orthorhombic HfCuBiS4 (Imma); GGA-PBEsol; softest optical mode frequency at q = 0 (negative if unstable): 38.38 cm-1; Tr(κ_L)/3 at 300 K: 3.731 W/mK; isotopically pure lattice thermal conductivity κ_pure at 300 K, averaged over x, y and z: 3.736 W/mK
monoclinic Sb4Se4TeS (P2/m), biaxially strained by -1.5% in the (001) plane, cell otherwise fixed; MACE-MPA-0+D3(BJ) (machine-learned potential); softest optical mode frequency at q = 0 (negative if unstable): 48.06 cm-1
trigonal WAlYO6 (P312); GGA-PBEsol; softest optical mode frequency at q = 0 (negative if unstable): 125.7 cm-1; ε_∞ (isotropic average): 4.554; orientationally averaged refractive index in the long-wavelength limit: 2.134; n_e − n_o: -0.095
monoclinic Mg2BN2Br (C2/c), at 8 GPa; r²SCAN; softest optical mode frequency at q = 0 (negative if unstable): 71.09 cm-1; ε_∞ (isotropic average): 3.684; orientationally averaged refractive index in the long-wavelength limit: 1.919
tetragonal Cu5Ag (P4/mmm), at 10 GPa; HISS; softest optical mode frequency at q = 0 (negative if unstable): 84.90 cm-1
NbMoSi (Fmmm); GGA-PBEsol; softest optical mode frequency at q = 0 (negative if unstable): 146.2 cm-1; EPC constant λ: 0.654; electronic mean free path at T = 300 K: 3.040 nm
EuMnSbF (Pmmn), at 3 GPa; GGA-PBEsol; softest optical mode frequency at q = 0 (negative if unstable): 59.63 cm-1
tetragonal ZnHg2CdS4 (I-42m); PET-OMAD-S (machine-learned potential); softest optical mode frequency at q = 0 (negative if unstable): 32.80 cm-1